Task: estimate the r²SCAN result for a magnesium interstitial in 4H-SiC (4H, q = +2).
Answer: distance from Mg to Si (the 4th to 6th nearest Si) 2.47 Å and stretching force constant between Mg and Si (the 4th to 6th nearest Si) 6.5 eV/Å²

Q: What does r²SCAN give for magnesium replacing germanium in zinc-blende Ge0.5Si0.5 (ordered supercell, q = 0, 2 unpaired spins) (remark: rough, as its electronic state depends on the k-points)?
A: The distance from Mg to Si (the nearest Si) is 2.49 Å and the distance from Mg to Si (the 2nd to 4th nearest Si) is 2.57 Å.